First-principles data

β-gallia, Mn dopant on a Ga site, charge +1, spin 3/2, on the Ga site with 6 O at a mean 2.00 Å, about Cs symmetry, nucleus: Ga with 6 O at 1.92 to 2.13 Å, 3.06 Å from the atom with the most spin, mean of 2 alike
functional: HSE06
⁶⁹Ga quadrupolar coupling constant CQ: 16.0 MHz
asymmetry parameter η: 0.63
net spin within the atom's Voronoi cell: 0.005 electrons
atomic s spin population ρs (PAW sphere): 0.003 electrons
p-projected spin magnetization within the atom's PAW sphere: 0.003 electrons

wurtzite gallium(III) nitride, Ga vacancy adjacent to an O dopant on a N site, charge 0, spin 1, about Cs symmetry, nucleus: Ga with 4 N at 1.92 to 1.95 Å, 1.92 Å from the atom with the most spin, mean of 2 alike, the higher in isotropic coupling's size of 2 such
functional: PBEsol on HSE06 geometries
remark: the ground state is unsure
⁶⁹Ga quadrupolar coupling constant CQ: 10.5 MHz
net spin within the atom's Voronoi cell: -0.002 electrons